DFT results

DFT-r2SCAN gives a neutral Ga vacancy in MnGaAl (space group No. 131) (24-atom supercell) a density of states N(E) averaged over approximately E<sub>F</sub> ± 0.4 eV of 0.479 states/eV per atom, an electron spin polarization in an energy window around E<sub>F</sub> of -27.52 %, a total magnetic moment per cell of 18.17 μ_B and a largest local magnetic moment (spin contribution) of 2.809 μ_B.

DFT-HSE06 predicts that a Pd-on-Al substitution in CaTi2O4-type MgAl<sub>2</sub>O<sub>4</sub> (1 of 12 replaced) has a theoretical largest energy gap near the Fermi level of 2.445 eV, a theoretical energy separation between the highest filled and lowest empty states of 2.316 eV, a total magnetic moment per cell of 1 μ_B and a largest local magnetic moment (spin contribution) of 0.609 μ_B.